Calculated properties

r2SCAN+rVV10 predicts that a surface Si atom (bonded to 4 N, and to O of the adsorbate; 1.7 Å below the adsorbate-free surface's top heavy atom) beside intact adsorbed MeCHO on amorphous Si3N4 with 4.3 NH2 and 4.3 NH per nm² (coverage 0.86 per nm²) (remark: one small patch, and a learned potential made the glass; the surface is metastable, as it has a lower form; at best metastable, as a reacted form is lower) has a d_min(Si–N) of 1.75 angstrom, a largest bond length d(Si–N) of 1.92 angstrom and a surface–adsorbate Si–O bond length of 1.76 angstrom.